[r2SCAN meta-GGA] Ta6Te3S in Amm2 (remark: doubtful: it includes the strain energy of another functional's geometry): energy of mixing from Ta3Te2 and Ta3S2 in the I4/mmm structure = 4.195 meV/atom
[SevenNet-l3i5 (machine-learned potential)] Ta₆TeS₃ in Amm2 (remark: doubtful: it includes the strain energy of another functional's geometry): energy of mixing from Ta3Te2 and Ta3S2 in the I4/mmm structure = -2.893 meV/atom